- Li2NiO2 [Cmc21]: r2SCAN+U calculated energy gap 2.92 eV
- hexagonal Mo3AlO6 [P-62m]: r²SCAN calculated density 6.35 g/cm³, signed distance to the hull of all other phases (positive above) 368 meV per atom, atomization energy per atom 5.64 eV atom⁻¹, DOS at the Fermi level 0.26 per eV per atom